DFT results

(101) manganese disilicide surface (space group P4/mmm)
functional: DFT-r2SCAN
surface energy σ: 1.63 J/m²

(110) Cu2SiTeSe2 surface (space group Cc)
functional: r2SCAN+rVV10
surface energy σ: 0.52 J/m²